r2SCAN meta-GGA gives a (103)-oriented surface of YFe2Si2 [I4/mmm, no. 139] (outermost layer Fe, subsurface Si) an electron work function of 3.9 eV.
r2SCAN meta-GGA predicts that a (112)-oriented surface of GdAg2Si2 [I4/mmm, no. 139] (outermost layer Si, subsurface GdAg2) has an electron work function of 4.3 eV.
r2SCAN meta-GGA gives the (110) surface of Zr6Rh7Al16 [Fm-3m] (ending in half a plane of Al over Zr2Rh3Al8) an electron work function of 4.3 eV.
r2SCAN meta-GGA predicts that the (10-10) surface of Nb3VS6 [P6322] (ending in Nb2S4 over Nb2VS4) has an electron work function of 4.3 eV.
r2SCAN meta-GGA gives a (111)-oriented surface of YCo2Al10 [Cmcm, no. 63] (outermost layer YAl, subsurface Al) an electron work function of 3.8 eV.
r2SCAN meta-GGA predicts that a (100)-oriented surface of Sr3CaIr2O9 [P2_1/c, no. 14] (outermost layer a half-occupied layer of Ca, subsurface O and Sr) has an electron work function of 2.1 eV.
r2SCAN meta-GGA predicts that a (100)-oriented surface of BaIr2Si2 [P2_1/c, no. 14] (outermost layer Si, subsurface Ir) has an electron work function of 4.1 eV.
r2SCAN meta-GGA gives a (21-34)-oriented surface of NaSnS2 [R-3m, no. 166] (outermost layer NaSnS2, subsurface NaSnS2) an electron work function of 4.2 eV.
r2SCAN meta-GGA gives the (110) surface of antiperovskite Mn3PdN [Pm-3m] (ending in 2 Mn over MnPdN) an electron work function of 3.9 eV.
r2SCAN meta-GGA predicts that a (110)-oriented surface of SrAu4Cd2 [I4/mmm, no. 139] (outermost layer Au, subsurface 2 Cd) has an electron work function of 4.4 eV.
r2SCAN meta-GGA gives a (110)-oriented surface of Ca5InAl2 [I4/mcm, no. 140] (outermost layer a half-occupied layer of Ca, subsurface Al) an electron work function of 3.2 eV.
r2SCAN meta-GGA predicts that a (102)-oriented surface of ScHf2NiIr2Al3 [Amm2, no. 38] (outermost layer NiAl, subsurface Sc) has an electron work function of 4.3 eV.
r2SCAN meta-GGA predicts that a (10-12)-oriented surface of ZrCu2P2 [P-3m1, no. 164] (outermost layer P, subsurface Cu) has an electron work function of 4.4 eV.
r2SCAN meta-GGA predicts that a (010)-oriented surface of Y11Ni4In9 [Cmmm, no. 65] (outermost layer 2 In, subsurface 2 In) has an electron work function of 4.2 eV.
r2SCAN meta-GGA gives a (100)-oriented surface of Mo2SbS2 [P2_1/m, no. 11] (outermost layer Mo, subsurface S) an electron work function of 3.7 eV.
r2SCAN meta-GGA predicts that the (001) surface of Sr3CaCu4O8 [Pmmm] (ending in SrO over CuO, SrO, CuO and CaO) has an electron work function of 2.5 eV.
r2SCAN meta-GGA predicts that a (0001)-oriented surface of CoAl6Si2 [P-62m, no. 189] (outermost layer CoAl3, subsurface Al3Si2) has an electron work function of 4.7 eV.
r2SCAN meta-GGA predicts that a (100)-oriented surface of Sc5SiTe4 [I4/m, no. 87] (outermost layer a half-occupied layer of ScTe, subsurface Te) has an electron work function of 3.4 eV.
r2SCAN meta-GGA gives a (0001)-oriented surface of GdNiP [P6_3/mmc, no. 194] (outermost layer a half-occupied layer of Gd, subsurface NiP, pattern: 2 of 2 that end so) an electron work function of 2.9 eV.
r2SCAN meta-GGA gives a (103)-oriented surface of Ba4Bi3O10 [I4/mmm, no. 139] (outermost layer BiO, subsurface O) an electron work function of 3.2 eV.
r2SCAN meta-GGA predicts that a (0001)-oriented surface of Y2NS [R-3m, no. 166] (outermost layer a half-occupied layer of S, subsurface Y) has an electron work function of 4.8 eV.
r2SCAN meta-GGA gives a (100)-oriented surface of NiPd2Zn3 [P4/mmm, no. 123] (outermost layer a half-occupied layer of Zn, subsurface NiPd2) an electron work function of 4.3 eV.
r2SCAN meta-GGA predicts that the (001) surface of LaPd2Si2 [I4/mmm] (ending in La over Si) has an electron work function of 2.4 eV.
r2SCAN meta-GGA gives the (001) surface of BaMg4Zn [Pmma] (ending in Ba over 2 Mg) an electron work function of 2.2 eV.